Relaxed structures from a DFT study of Ir(hfac)(CO)2 adsorbed on Ir(111) precovered with 1.2 hfac per nm²

They can include metastable forms and reference structures, such as a clean host or a free molecule. Learned potentials proposed many of the starting structures, and made any amorphous part.

A slab (C17F18H3Ir151O8), relaxed in rev-vdW-DF2 with the first 100 atoms held:
197
Lattice="13.643 0 0 -6.8215 11.8152 0 0 0 30" pbc="T T F"
Ir 1.364 0.788 6
Ir 4.093 0.788 6
Ir 6.821 0.788 6
Ir 9.55 0.788 6
Ir 12.279 0.788 6
Ir 0 3.151 6
Ir 2.729 3.151 6
Ir 5.457 3.151 6
Ir 8.186 3.151 6
Ir 10.914 3.151 6
Ir -1.364 5.514 6
Ir 1.364 5.514 6
Ir 4.093 5.514 6
Ir 6.822 5.514 6
Ir 9.55 5.514 6
Ir -2.729 7.877 6
Ir 0 7.877 6
Ir 2.729 7.877 6
Ir 5.457 7.877 6
Ir 8.186 7.877 6
Ir -4.093 10.24 6
Ir -1.364 10.24 6
Ir 1.364 10.24 6
Ir 4.093 10.24 6
Ir 6.822 10.24 6
Ir 0 0 8.228
Ir 2.729 0 8.228
Ir 5.457 0 8.228
Ir 8.186 0 8.228
Ir 10.914 0 8.228
Ir -1.364 2.363 8.228
Ir 1.364 2.363 8.228
Ir 4.093 2.363 8.228
Ir 6.822 2.363 8.228
Ir 9.55 2.363 8.228
Ir -2.729 4.726 8.228
Ir 0 4.726 8.228
Ir 2.729 4.726 8.228
Ir 5.457 4.726 8.228
Ir 8.186 4.726 8.228
Ir -4.093 7.089 8.228
Ir -1.364 7.089 8.228
Ir 1.364 7.089 8.228
Ir 4.093 7.089 8.228
Ir 6.821 7.089 8.228
Ir -5.457 9.452 8.228
Ir -2.729 9.452 8.228
Ir 0 9.452 8.228
Ir 2.729 9.452 8.228
Ir 5.457 9.452 8.228
Ir 0 1.575 10.456
Ir 2.729 1.575 10.456
Ir 5.457 1.575 10.456
Ir 8.186 1.575 10.456
Ir 10.914 1.575 10.456
Ir -1.364 3.938 10.456
Ir 1.364 3.938 10.456
Ir 4.093 3.938 10.456
Ir 6.822 3.938 10.456
Ir 9.55 3.938 10.456
Ir -2.729 6.301 10.456
Ir 0 6.301 10.456
Ir 2.729 6.301 10.456
Ir 5.457 6.301 10.456
Ir 8.186 6.301 10.456
Ir -4.093 8.665 10.456
Ir -1.364 8.665 10.456
Ir 1.364 8.665 10.456
Ir 4.093 8.665 10.456
Ir 6.821 8.665 10.456
Ir -5.457 11.027 10.456
Ir -2.729 11.027 10.456
Ir 0 11.027 10.456
Ir 2.729 11.027 10.456
Ir 5.457 11.027 10.456
Ir 1.364 0.788 12.684
Ir 4.093 0.788 12.684
Ir 6.821 0.788 12.684
Ir 9.55 0.788 12.684
Ir 12.279 0.788 12.684
Ir 0 3.151 12.684
Ir 2.729 3.151 12.684
Ir 5.457 3.151 12.684
Ir 8.186 3.151 12.684
Ir 10.914 3.151 12.684
Ir -1.364 5.514 12.684
Ir 1.364 5.514 12.684
Ir 4.093 5.514 12.684
Ir 6.822 5.514 12.684
Ir 9.55 5.514 12.684
Ir -2.729 7.877 12.684
Ir 0 7.877 12.684
Ir 2.729 7.877 12.684
Ir 5.457 7.877 12.684
Ir 8.186 7.877 12.684
Ir -4.093 10.24 12.684
Ir -1.364 10.24 12.684
Ir 1.364 10.24 12.684
Ir 4.093 10.24 12.684
Ir 6.822 10.24 12.684
Ir 2.712 0.001 14.93
Ir 5.455 -0.001 14.882
Ir 8.198 0.001 14.903
Ir 12.286 2.343 14.927
Ir 1.37 2.359 14.905
Ir 4.088 2.363 14.906
Ir 6.847 2.35 14.922
Ir 9.547 2.354 14.888
Ir -2.731 4.728 14.895
Ir 0.01 4.713 14.896
Ir 2.734 4.706 14.921
Ir 5.445 4.715 14.922
Ir 8.181 4.739 14.908
Ir -1.37 7.086 14.887
Ir 1.364 7.085 14.889
Ir 4.087 7.09 14.887
Ir 6.826 7.095 14.905
Ir 9.532 7.1 14.918
Ir -2.747 9.448 14.901
Ir 0 9.449 14.891
Ir 5.464 9.449 14.911
Ir 2.733 9.479 14.936
Ir 8.175 9.452 14.911
Ir 4.09 11.811 14.893
Ir 0.011 0.006 14.955
Ir 5.454 1.548 17.048
Ir -0.06 1.591 17.119
Ir 10.906 1.59 17.064
Ir 6.822 3.948 17.059
Ir -1.405 3.969 17.056
Ir 4.101 3.97 17.145
Ir 9.553 3.961 17.063
Ir -2.718 6.323 17.073
Ir -0.015 6.306 17.071
Ir 2.706 6.306 17.076
Ir 5.429 6.31 17.059
Ir 8.202 6.286 17.127
Ir 1.333 8.628 17.074
Ir 4.085 8.631 17.079
Ir -1.366 8.652 17.079
Ir -2.69 11.034 17.058
Ir -0.034 10.994 17.059
Ir 5.449 10.996 17.067
Ir -5.437 11.056 17.112
Ir 2.756 1.591 17.164
Ir 1.334 3.938 17.172
Ir 6.787 8.64 17.177
Ir -4.093 8.698 17.197
Ir 8.141 1.608 17.296
Ir 2.726 10.95 17.3
O -5.074 10.685 19.046
O 0.061 2.177 19.054
C 1.157 3.017 19.102
C -4.843 9.325 19.118
C 7.851 1.5 19.212
C 2.426 2.113 19.227
O 4.262 3.68 19.239
O 7.922 6.274 19.213
C 2.5 10.736 19.225
Ir 9.831 0.921 19.331
C 7.408 8.638 19.253
C 7.37 7.272 19.74
H 2.159 1.206 19.789
C 3.609 2.756 19.777
H 6.749 9.292 19.839
O 7.126 1.622 20.134
F -0.209 4.742 20.064
F -2.719 9.777 20.136
O 2.236 10.028 20.131
C 0.924 4.024 20.248
O 9.995 2.704 20.308
C -3.88 9.105 20.302
O 11.407 0.198 20.427
F 1.949 4.896 20.388
F -3.584 7.798 20.482
F -2.945 5.261 20.793
F 5.319 7.494 20.904
F 4.518 0.968 21.013
C 6.563 6.968 21.025
C 4.133 2.258 21.149
F 6.449 5.653 21.239
C 10.794 2.953 21.275
C 11.976 0.816 21.389
F 0.783 3.381 21.438
F -4.441 9.555 21.453
F 0.643 0.288 21.556
F 5.156 2.989 21.593
C 10.605 4.384 21.808
C 11.73 2.106 21.857
F 6.044 10.488 21.938
F 3.15 2.294 22.074
F 7.156 7.534 22.097
C 6.259 11.806 22.086
F 9.379 4.507 22.363
H -1.329 2.475 22.695
F -2.119 4.705 22.739
F 13.126 0.268 23.407

A slab (C17F18H3Ir151O8), relaxed in rev-vdW-DF2 with the first 100 atoms held:
197
Lattice="13.643 0 0 -6.8215 11.8152 0 0 0 30" pbc="T T F"
Ir 1.364 0.788 6
Ir 4.093 0.788 6
Ir 6.821 0.788 6
Ir 9.55 0.788 6
Ir 12.279 0.788 6
Ir 0 3.151 6
Ir 2.729 3.151 6
Ir 5.457 3.151 6
Ir 8.186 3.151 6
Ir 10.914 3.151 6
Ir -1.364 5.514 6
Ir 1.364 5.514 6
Ir 4.093 5.514 6
Ir 6.822 5.514 6
Ir 9.55 5.514 6
Ir -2.729 7.877 6
Ir 0 7.877 6
Ir 2.729 7.877 6
Ir 5.457 7.877 6
Ir 8.186 7.877 6
Ir -4.093 10.24 6
Ir -1.364 10.24 6
Ir 1.364 10.24 6
Ir 4.093 10.24 6
Ir 6.822 10.24 6
Ir 0 0 8.228
Ir 2.729 0 8.228
Ir 5.457 0 8.228
Ir 8.186 0 8.228
Ir 10.914 0 8.228
Ir -1.364 2.363 8.228
Ir 1.364 2.363 8.228
Ir 4.093 2.363 8.228
Ir 6.822 2.363 8.228
Ir 9.55 2.363 8.228
Ir -2.729 4.726 8.228
Ir 0 4.726 8.228
Ir 2.729 4.726 8.228
Ir 5.457 4.726 8.228
Ir 8.186 4.726 8.228
Ir -4.093 7.089 8.228
Ir -1.364 7.089 8.228
Ir 1.364 7.089 8.228
Ir 4.093 7.089 8.228
Ir 6.821 7.089 8.228
Ir -5.457 9.452 8.228
Ir -2.729 9.452 8.228
Ir 0 9.452 8.228
Ir 2.729 9.452 8.228
Ir 5.457 9.452 8.228
Ir 0 1.575 10.456
Ir 2.729 1.575 10.456
Ir 5.457 1.575 10.456
Ir 8.186 1.575 10.456
Ir 10.914 1.575 10.456
Ir -1.364 3.938 10.456
Ir 1.364 3.938 10.456
Ir 4.093 3.938 10.456
Ir 6.822 3.938 10.456
Ir 9.55 3.938 10.456
Ir -2.729 6.301 10.456
Ir 0 6.301 10.456
Ir 2.729 6.301 10.456
Ir 5.457 6.301 10.456
Ir 8.186 6.301 10.456
Ir -4.093 8.665 10.456
Ir -1.364 8.665 10.456
Ir 1.364 8.665 10.456
Ir 4.093 8.665 10.456
Ir 6.821 8.665 10.456
Ir -5.457 11.027 10.456
Ir -2.729 11.027 10.456
Ir 0 11.027 10.456
Ir 2.729 11.027 10.456
Ir 5.457 11.027 10.456
Ir 1.364 0.788 12.684
Ir 4.093 0.788 12.684
Ir 6.821 0.788 12.684
Ir 9.55 0.788 12.684
Ir 12.279 0.788 12.684
Ir 0 3.151 12.684
Ir 2.729 3.151 12.684
Ir 5.457 3.151 12.684
Ir 8.186 3.151 12.684
Ir 10.914 3.151 12.684
Ir -1.364 5.514 12.684
Ir 1.364 5.514 12.684
Ir 4.093 5.514 12.684
Ir 6.822 5.514 12.684
Ir 9.55 5.514 12.684
Ir -2.729 7.877 12.684
Ir 0 7.877 12.684
Ir 2.729 7.877 12.684
Ir 5.457 7.877 12.684
Ir 8.186 7.877 12.684
Ir -4.093 10.24 12.684
Ir -1.364 10.24 12.684
Ir 1.364 10.24 12.684
Ir 4.093 10.24 12.684
Ir 6.822 10.24 12.684
Ir 0.016 0.008 14.935
Ir 2.725 0.004 14.89
Ir -1.348 2.357 14.913
Ir 1.365 2.36 14.907
Ir 4.084 2.356 14.9
Ir 6.819 2.376 14.917
Ir 9.554 2.353 14.886
Ir -2.722 4.724 14.877
Ir 0.006 4.742 14.903
Ir 2.734 4.72 14.882
Ir 5.473 4.723 14.919
Ir 8.179 4.729 14.897
Ir -1.354 7.086 14.908
Ir 1.367 7.085 14.887
Ir 4.109 7.085 14.898
Ir 6.827 7.082 14.9
Ir 9.539 7.083 14.895
Ir -2.73 9.444 14.896
Ir -0.004 9.438 14.924
Ir 2.732 9.447 14.909
Ir 8.168 9.443 14.931
Ir 5.471 9.47 14.932
Ir -1.351 11.806 14.904
Ir 1.378 11.799 14.906
Ir 4.082 11.78 14.974
Ir 9.57 3.933 17.049
Ir -4.089 8.643 17.041
Ir 1.381 8.627 17.045
Ir 4.091 8.654 17.049
Ir -2.687 11.04 17.046
Ir 5.436 1.563 17.06
Ir 8.194 1.589 17.06
Ir 10.871 1.627 17.063
Ir 4.08 3.937 17.079
Ir 6.805 3.909 17.137
Ir -1.37 3.979 17.067
Ir 1.371 3.987 17.067
Ir -2.746 6.263 17.053
Ir 2.754 6.273 17.057
Ir 6.805 8.679 17.112
Ir -5.391 11.012 17.083
Ir -0.02 11.05 17.089
Ir 2.724 1.595 17.174
Ir -0.046 1.659 17.248
Ir 0.029 6.337 17.243
Ir 5.448 6.311 17.167
Ir 8.211 6.289 17.165
Ir -1.441 8.647 17.184
Ir 5.498 11.075 17.166
Ir 2.751 11.013 17.43
O 6.295 8.3 19.021
O -4.826 11.316 19.02
C 2.102 0.863 19.134
C 6.153 6.923 19.094
O 1.154 8.346 19.094
O 5.966 11.472 19.142
C 0.792 1.562 19.243
O 7.186 3.951 19.223
C 7.572 6.339 19.234
C 0.128 7.345 19.151
C -0.527 0.948 19.276
C -1.256 7.952 19.261
C 3.056 10.611 19.294
H -2.006 7.161 19.403
Ir 0.932 10.438 19.466
H 0.848 2.55 19.71
C 7.759 4.979 19.676
H 8.195 7.043 19.797
F 10.826 1.469 19.856
C 7.575 0.345 20.069
F 4.28 0.672 20.134
C 12.125 1.683 20.207
F -1.333 3.019 20.248
F 1.623 5.768 20.2
F 4.043 7.294 20.16
F -3.877 8.656 20.222
C -1.508 9.019 20.196
O 3.701 10.37 20.246
C 3.068 1.256 20.268
F 3.253 2.597 20.326
C 0.465 6.439 20.349
C 5.205 6.616 20.27
F 4.913 5.296 20.363
O -0.749 9.969 20.535
O 7.388 1.362 20.576
F -0.519 5.537 20.56
F 9.86 5.513 20.673
C 8.75 4.748 20.844
F 9.138 3.473 20.935
C -2.818 8.949 21.017
F 5.781 6.983 21.443
F 2.56 0.87 21.464
F 12.279 1.205 21.458
F 0.574 7.19 21.481
F -3.072 10.079 21.669
F -2.691 7.946 21.919
F 8.171 5.113 22.008

A slab (C17F18H3Ir151O8), relaxed in rev-vdW-DF2 with the first 100 atoms held:
197
Lattice="13.643 0 0 -6.8215 11.8152 0 0 0 30" pbc="T T F"
Ir 1.364 0.788 6
Ir 4.093 0.788 6
Ir 6.821 0.788 6
Ir 9.55 0.788 6
Ir 12.279 0.788 6
Ir 0 3.151 6
Ir 2.729 3.151 6
Ir 5.457 3.151 6
Ir 8.186 3.151 6
Ir 10.914 3.151 6
Ir -1.364 5.514 6
Ir 1.364 5.514 6
Ir 4.093 5.514 6
Ir 6.822 5.514 6
Ir 9.55 5.514 6
Ir -2.729 7.877 6
Ir 0 7.877 6
Ir 2.729 7.877 6
Ir 5.457 7.877 6
Ir 8.186 7.877 6
Ir -4.093 10.24 6
Ir -1.364 10.24 6
Ir 1.364 10.24 6
Ir 4.093 10.24 6
Ir 6.822 10.24 6
Ir 0 0 8.228
Ir 2.729 0 8.228
Ir 5.457 0 8.228
Ir 8.186 0 8.228
Ir 10.914 0 8.228
Ir -1.364 2.363 8.228
Ir 1.364 2.363 8.228
Ir 4.093 2.363 8.228
Ir 6.822 2.363 8.228
Ir 9.55 2.363 8.228
Ir -2.729 4.726 8.228
Ir 0 4.726 8.228
Ir 2.729 4.726 8.228
Ir 5.457 4.726 8.228
Ir 8.186 4.726 8.228
Ir -4.093 7.089 8.228
Ir -1.364 7.089 8.228
Ir 1.364 7.089 8.228
Ir 4.093 7.089 8.228
Ir 6.821 7.089 8.228
Ir -5.457 9.452 8.228
Ir -2.729 9.452 8.228
Ir 0 9.452 8.228
Ir 2.729 9.452 8.228
Ir 5.457 9.452 8.228
Ir 0 1.575 10.456
Ir 2.729 1.575 10.456
Ir 5.457 1.575 10.456
Ir 8.186 1.575 10.456
Ir 10.914 1.575 10.456
Ir -1.364 3.938 10.456
Ir 1.364 3.938 10.456
Ir 4.093 3.938 10.456
Ir 6.822 3.938 10.456
Ir 9.55 3.938 10.456
Ir -2.729 6.301 10.456
Ir 0 6.301 10.456
Ir 2.729 6.301 10.456
Ir 5.457 6.301 10.456
Ir 8.186 6.301 10.456
Ir -4.093 8.665 10.456
Ir -1.364 8.665 10.456
Ir 1.364 8.665 10.456
Ir 4.093 8.665 10.456
Ir 6.821 8.665 10.456
Ir -5.457 11.027 10.456
Ir -2.729 11.027 10.456
Ir 0 11.027 10.456
Ir 2.729 11.027 10.456
Ir 5.457 11.027 10.456
Ir 1.364 0.788 12.684
Ir 4.093 0.788 12.684
Ir 6.821 0.788 12.684
Ir 9.55 0.788 12.684
Ir 12.279 0.788 12.684
Ir 0 3.151 12.684
Ir 2.729 3.151 12.684
Ir 5.457 3.151 12.684
Ir 8.186 3.151 12.684
Ir 10.914 3.151 12.684
Ir -1.364 5.514 12.684
Ir 1.364 5.514 12.684
Ir 4.093 5.514 12.684
Ir 6.822 5.514 12.684
Ir 9.55 5.514 12.684
Ir -2.729 7.877 12.684
Ir 0 7.877 12.684
Ir 2.729 7.877 12.684
Ir 5.457 7.877 12.684
Ir 8.186 7.877 12.684
Ir -4.093 10.24 12.684
Ir -1.364 10.24 12.684
Ir 1.364 10.24 12.684
Ir 4.093 10.24 12.684
Ir 6.822 10.24 12.684
Ir 2.723 0.014 14.904
Ir 8.191 -0.001 14.907
Ir 6.842 2.344 14.923
Ir 12.285 2.341 14.924
Ir 1.367 2.363 14.901
Ir 4.091 2.366 14.899
Ir 9.542 2.352 14.887
Ir 0.01 4.713 14.892
Ir 2.735 4.708 14.917
Ir 5.447 4.715 14.921
Ir 8.178 4.737 14.916
Ir 10.913 4.721 14.892
Ir -1.37 7.083 14.886
Ir 1.365 7.085 14.886
Ir 4.089 7.095 14.89
Ir 6.823 7.099 14.903
Ir 9.519 7.079 14.907
Ir 0.002 9.45 14.888
Ir 5.481 9.439 14.93
Ir -2.735 9.45 14.891
Ir 2.735 9.481 14.936
Ir 8.18 9.453 14.9
Ir -1.393 11.798 14.931
Ir 4.088 11.81 14.898
Ir 0.013 0.001 14.956
Ir -0.063 1.591 17.118
Ir 5.448 1.568 17.053
Ir 10.902 1.597 17.067
Ir 6.819 3.944 17.063
Ir -1.404 3.964 17.056
Ir 4.098 3.976 17.14
Ir 9.549 3.963 17.067
Ir -2.719 6.308 17.064
Ir -0.018 6.306 17.069
Ir 2.701 6.311 17.072
Ir 5.421 6.309 17.054
Ir 8.189 6.294 17.13
Ir -4.044 8.644 17.096
Ir -1.341 8.646 17.069
Ir 1.347 8.632 17.075
Ir 4.088 8.637 17.078
Ir -2.742 11.042 17.132
Ir -0.042 10.987 17.064
Ir 5.459 11.005 17.072
Ir -5.451 11.091 17.09
Ir 2.743 1.618 17.151
Ir 1.328 3.95 17.167
Ir 8.136 1.603 17.29
Ir 6.819 8.668 17.321
Ir 2.725 10.957 17.307
O -4.275 10.748 18.839
C -4.424 9.343 19.032
O 0.051 2.199 19.05
C 1.146 3.04 19.096
O 7.917 6.587 19.132
C 7.821 1.448 19.201
C 2.417 2.136 19.219
O 4.259 3.694 19.232
C 2.543 10.74 19.235
Ir 9.817 0.945 19.334
C 7.214 7.708 19.319
C 7.759 9.037 19.251
H 2.151 1.23 19.783
C 3.602 2.775 19.771
H 7.209 9.808 19.801
F 5.318 6.394 19.979
O 7.072 1.523 20.109
F -0.222 4.764 20.056
F -2.264 9.462 20.067
C 0.91 4.044 20.242
C -3.506 8.94 20.2
O 2.309 10.036 20.152
C 6.039 7.498 20.29
F -3.382 7.607 20.326
F 5.193 8.552 20.331
O 11.441 0.291 20.406
O 9.877 2.71 20.358
F 1.935 4.913 20.392
F 4.467 0.976 21.026
C 4.12 2.278 21.145
F -6.326 11.737 21.072
F 9.587 5.106 21.248
C 12.008 0.945 21.349
C 10.653 2.979 21.335
F 0.762 3.393 21.427
F -4.017 9.417 21.368
F 6.533 7.319 21.536
F 5.166 2.986 21.573
C 11.681 2.198 21.856
C 13.167 0.154 21.989
C 10.318 4.314 22.034
F 3.143 2.355 22.075
F -2.202 4.967 22.397
F 5.901 10.775 22.428
H -1.385 2.591 22.688
F 0.08 0.808 23.023
F 9.609 4.049 23.16

A slab (C17F18H3Ir151O8), relaxed in rev-vdW-DF2 with the first 100 atoms held:
197
Lattice="13.643 0 0 -6.8215 11.8152 0 0 0 37.5" pbc="T T F"
Ir 1.364 0.788 6
Ir 4.093 0.788 6
Ir 6.821 0.788 6
Ir 9.55 0.788 6
Ir 12.279 0.788 6
Ir 0 3.151 6
Ir 2.729 3.151 6
Ir 5.457 3.151 6
Ir 8.186 3.151 6
Ir 10.914 3.151 6
Ir -1.364 5.514 6
Ir 1.364 5.514 6
Ir 4.093 5.514 6
Ir 6.822 5.514 6
Ir 9.55 5.514 6
Ir -2.729 7.877 6
Ir 0 7.877 6
Ir 2.729 7.877 6
Ir 5.457 7.877 6
Ir 8.186 7.877 6
Ir -4.093 10.24 6
Ir -1.364 10.24 6
Ir 1.364 10.24 6
Ir 4.093 10.24 6
Ir 6.822 10.24 6
Ir 0 0 8.228
Ir 2.729 0 8.228
Ir 5.457 0 8.228
Ir 8.186 0 8.228
Ir 10.914 0 8.228
Ir -1.364 2.363 8.228
Ir 1.364 2.363 8.228
Ir 4.093 2.363 8.228
Ir 6.822 2.363 8.228
Ir 9.55 2.363 8.228
Ir -2.729 4.726 8.228
Ir 0 4.726 8.228
Ir 2.729 4.726 8.228
Ir 5.457 4.726 8.228
Ir 8.186 4.726 8.228
Ir -4.093 7.089 8.228
Ir -1.364 7.089 8.228
Ir 1.364 7.089 8.228
Ir 4.093 7.089 8.228
Ir 6.821 7.089 8.228
Ir -5.457 9.452 8.228
Ir -2.729 9.452 8.228
Ir 0 9.452 8.228
Ir 2.729 9.452 8.228
Ir 5.457 9.452 8.228
Ir 0 1.575 10.456
Ir 2.729 1.575 10.456
Ir 5.457 1.575 10.456
Ir 8.186 1.575 10.456
Ir 10.914 1.575 10.456
Ir -1.364 3.938 10.456
Ir 1.364 3.938 10.456
Ir 4.093 3.938 10.456
Ir 6.822 3.938 10.456
Ir 9.55 3.938 10.456
Ir -2.729 6.301 10.456
Ir 0 6.301 10.456
Ir 2.729 6.301 10.456
Ir 5.457 6.301 10.456
Ir 8.186 6.301 10.456
Ir -4.093 8.665 10.456
Ir -1.364 8.665 10.456
Ir 1.364 8.665 10.456
Ir 4.093 8.665 10.456
Ir 6.821 8.665 10.456
Ir -5.457 11.027 10.456
Ir -2.729 11.027 10.456
Ir 0 11.027 10.456
Ir 2.729 11.027 10.456
Ir 5.457 11.027 10.456
Ir 1.364 0.788 12.684
Ir 4.093 0.788 12.684
Ir 6.821 0.788 12.684
Ir 9.55 0.788 12.684
Ir 12.279 0.788 12.684
Ir 0 3.151 12.684
Ir 2.729 3.151 12.684
Ir 5.457 3.151 12.684
Ir 8.186 3.151 12.684
Ir 10.914 3.151 12.684
Ir -1.364 5.514 12.684
Ir 1.364 5.514 12.684
Ir 4.093 5.514 12.684
Ir 6.822 5.514 12.684
Ir 9.55 5.514 12.684
Ir -2.729 7.877 12.684
Ir 0 7.877 12.684
Ir 2.729 7.877 12.684
Ir 5.457 7.877 12.684
Ir 8.186 7.877 12.684
Ir -4.093 10.24 12.684
Ir -1.364 10.24 12.684
Ir 1.364 10.24 12.684
Ir 4.093 10.24 12.684
Ir 6.822 10.24 12.684
Ir 13.63 0 14.937
Ir -1.351 2.36 14.915
Ir 1.361 2.366 14.91
Ir 4.094 2.364 14.884
Ir 6.827 2.365 14.887
Ir 9.574 2.351 14.917
Ir -2.713 4.717 14.903
Ir 0.004 4.711 14.926
Ir 2.718 4.721 14.925
Ir 5.455 4.746 14.912
Ir 8.19 4.73 14.901
Ir -1.363 7.084 14.893
Ir 1.364 7.089 14.889
Ir 4.099 7.095 14.91
Ir 6.806 7.097 14.922
Ir 9.547 7.087 14.895
Ir -2.733 9.448 14.896
Ir 2.743 9.448 14.916
Ir 8.169 9.447 14.906
Ir 0.005 9.45 14.896
Ir 5.45 9.452 14.915
Ir -4.099 11.809 14.885
Ir -1.359 11.813 14.891
Ir 1.377 11.81 14.893
Ir 10.935 0.006 14.959
Ir 2.769 1.553 17.057
Ir 5.461 1.579 17.079
Ir 8.152 1.566 17.072
Ir 10.858 1.593 17.127
Ir 4.109 3.914 17.062
Ir 6.826 3.919 17.071
Ir 1.383 3.977 17.139
Ir 9.517 3.972 17.065
Ir -2.732 6.312 17.077
Ir -0.017 6.321 17.081
Ir 2.699 6.318 17.059
Ir 5.475 6.276 17.131
Ir 8.2 6.319 17.079
Ir -4.08 8.66 17.082
Ir -1.37 8.667 17.083
Ir 1.339 8.663 17.085
Ir -5.402 11.035 17.064
Ir -2.711 11.025 17.074
Ir -0.002 11.026 17.08
Ir 2.691 11.016 17.077
Ir 5.487 11.051 17.123
Ir 0.045 1.585 17.158
Ir -1.388 3.935 17.184
Ir 4.059 8.65 17.175
Ir 6.828 8.687 17.191
O 11.023 2.137 19.052
C -1.531 2.985 19.11
C 6.091 9.291 19.116
O 5.898 10.66 19.053
C -0.266 2.085 19.235
O 1.545 3.687 19.214
O 5.149 6.275 19.21
C 4.683 8.649 19.251
C 0.956 2.697 19.719
C 4.584 7.281 19.713
H -0.522 1.172 19.792
H 4.039 9.323 19.832
F 10.728 4.649 20.146
F -5.42 9.662 20.153
C -1.766 3.954 20.29
C 7.047 9.014 20.296
F -0.755 4.846 20.428
F 7.313 7.694 20.438
F 1.773 0.763 20.818
F 2.513 7.622 20.826
C 1.633 2.099 20.977
C 3.703 6.984 20.952
F 3.47 5.675 21.092
F 2.842 2.633 21.19
F -1.855 3.263 21.452
F 6.49 9.441 21.457
F 0.866 2.316 22.066
F 4.308 7.442 22.068
O -5.908 11.501 24.054
C -5.342 11.551 25.057
O 3.696 2.342 25.744
C 3.2 1.361 26.09
Ir -4.421 11.613 26.655
O -5.316 9.894 27.291
F 7.948 7.163 27.549
C -5.122 9.3 28.402
O -3.396 11.664 28.418
C 7.665 8.028 28.544
F 6.354 8.339 28.47
C -4.263 9.672 29.436
C -3.471 10.817 29.368
F 7.878 7.398 29.719
F -1.255 11.174 30.132
H -4.213 9.051 30.325
C -2.541 11.169 30.542
F 3.987 0.582 31.017
F -2.65 10.29 31.562
